DFT results

| Compound | Case | Method | Remark | E_int at R = 0.9 Å [eV] | E_int at R = 1 Å [eV] | E_int at R = 1.1 Å [eV] | E_int at R = 1.2 Å [eV] | E_int at R = 1.3 Å [eV] | E_int at R = 1.4 Å [eV] |
|---|---|---|---|---|---|---|---|---|---|
| pair of neutral Rh and Au atoms in vacuum | lowest electronic state found, relative to the separate atoms | scalar-relativistic PBE0 | not checked against measurements | 435.8 | 267.8 | 168.7 | 108.0 | 69.36 | 44.33 |